At the PBE0-D3(BJ) level, gaseous Cr(PF3)3 (remark: a ground state's spin is unsure) shows a shortest Cr-P distance (centre to ligand) of 2.267 Å, a longest Cr-P distance (centre to ligand) of 2.303 Å, an intrinsic atomic orbital charge on the central Cr of 0.22 e and a Bader charge on the central Cr of 0.64 e.